First-principles data

crystal; case; functional; remark; result
amorphous In-Ga-Zn oxide (In:Ga:Zn = 1:3:2); O atom (bonded to 1 Ga and 3 Zn at 1.91 to 2.23 Å), defect-free, quenched sample 5; HSE06 on r2SCAN geometries; "such values missed their lab check; a learned potential made the glass; the sign means little, as η is near 1"; C_Q(¹⁷O) -2.07 MHz
Ir(111), with a quarter layer of O in fcc hollows (2×2); "C atom (in CO; bonded to O, and to Ir of the surface; one of 2 alike) of reacted W(CO)6 (split into C4O4W (on Ir and O) and 2 × CO (on Ir)), coverage 0.98 per nm²"; PBEsol ΔSCF on r2SCAN+rVV10 geometries; "its lab check passed, but had no case like this; other products may be lower"; carbon 1s electron binding energy below the Fermi level after calibration against a single experimental peak 286.12 eV